Crystal & Space group & Functional & Result \\
\hline
K2LiPbBr5 & Cmc21 & r²SCAN+rVV10 & average Bader volume of K 21.7 Å³; average Bader volume of Li 3.9 Å³; average Bader volume of Pb 25.3 Å³; average Bader volume of Br 41.5 Å³ \\
Pu₃CuTl₂O₁₂ & No. 12 & DFT (r2SCAN) & magnetic moment per atom 0.0 μB per atom \\
AuSrSbTe₃ & No. 11 & r²SCAN+rVV10 & main component Vzz of the EFG tensor at Sr 1.98 ×10²¹ V/m²; ηQ(Sr) 0.12; absolute value of eQV_zz/h at the strontium nucleus 14.6 MHz; highest Sr NQR frequency 2.43 MHz; main component Vzz of the EFG tensor at Sb -6.60 ×10²¹ V/m²; ηQ(Sb) 0.13 \\
Cr₃AlO₆ & No. 164 & r²SCAN+U & magnetic moment per atom 0.0 μB per atom \\